| crystal | case | functional | remark | result |
|---|---|---|---|---|
| hydrogenated amorphous silicon carbide (SiC:H) with 42% H (modelled as Si40C44H60) | reaction Si-C + HCl → Si-Cl + H-C of one molecule with one Si-C bond, at one 1.89 Å bond picked for a low product, with the attacked Si bonded to 4 C, and the leaving C to 1 H and 3 Si at angles of 84°, 113° and 116° to the bond, at the transition state | r²SCAN+rVV10 | the glass is a bond-switching model | imaginary frequency ωi of the unstable mode in an otherwise rigid glass 641 1/cm; distance between the attacked Si and the leaving C 2.17 angstrom; distance of the molecule's chlorine atom from the attacked silicon atom 3.04 angstrom; distance between the attacking molecule's chlorine and the transferring hydrogen 1.74 angstrom; distance between the leaving C and the transferred H 1.31 angstrom |
| Zn2SiO4 (amorphous) | reaction Zn-O + NH3 → Zn-NH2 + H-O of one molecule with one Zn-O bond, at a typical 1.94 Å Zn–O bond (attacked Zn with CN = 4 to O, leaving O bound to 1 Si + 2 Zn, angles 106° and 113° to the bond), at the saddle point | r²SCAN+rVV10 | a learned potential made the glass; other bonds change too; the attacked bond doesn't fully break | imaginary frequency ωi of the unstable mode in an otherwise rigid glass 619 1/cm; distance between the attacked Zn and the leaving O 2.26 angstrom; distance of the molecule's nitrogen atom from the attacked zinc atom 2.19 angstrom; distance between the attacking molecule's nitrogen and the transferring hydrogen 1.28 angstrom; distance between the leaving O and the transferred H 1.19 angstrom |
| a-Si:H with C_H = 10 at.% (simulation cell: H12Si108) | reaction Si-H + HBr → Si-Br + H2 of one molecule with one Si-H bond, at one 1.5 Å bond picked for a low product, with the attacked Si bonded to 1 H and 3 Si, and the leaving H to 1 Si, at the transition state | r²SCAN+rVV10 | a learned potential made the glass | imaginary frequency ωi of the unstable mode in an otherwise rigid glass 483 1/cm; distance between the attacked Si and the leaving H 1.79 angstrom; distance of the molecule's bromine atom from the attacked silicon atom 3.20 angstrom; distance between the attacking molecule's bromine and the transferring hydrogen 1.92 angstrom; distance d between the departing hydrogen and the hydrogen being transferred 0.85 angstrom |